compound  symmetry  functional  result
Cu₂MgAl₂Te₅  Cm, no. 8  DFT-r2SCAN  volumetric mass density 4.86 g/cm³; energy above the convex hull of competing phases 66 meV/atom; E_coh per atom 3.29 eV/atom
Fe₅O₆(OH)₂  Imm2, no. 44  DFT-r2SCAN  net magnetization 0.93 μ_B/atom
Ca₂Ir₆Pt₃B₆  C222, no. 21  DFT-r2SCAN  formation energy per atom -0.53 eV/atom
Sc₇Cu₂Te₂  Imm2, no. 44  DFT-r2SCAN  bulk modulus B 74 GPa
Rb₃NaSn₄  Cmcm, no. 63  DFT-PBE  volumetric mass density 3.79 g/cm³; E_coh per atom 2.29 eV/atom
BaMg₅P₄  P3̄m1, no. 164  DFT-r2SCAN  net magnetization 0.00 μ_B/atom
Li₃CrH₂O₂  Cmmm, no. 65  DFT-r2SCAN  net magnetization 0.00 μ_B/atom
Zr₆Al₇B₁₆  P3̄m1, no. 164  DFT-r2SCAN  volumetric mass density 4.65 g/cm³; energy above the convex hull of competing phases 75 meV/atom; E_coh per atom 6.06 eV/atom; density of states at the Fermi level 0.18 per eV per atom